First-principles data

r2SCAN gives tetragonal MnCuAs (P4/nmm, tetragonal) an ε_2^inter(3 eV) of 16 and an ε_2^inter(5 eV) of 8.3.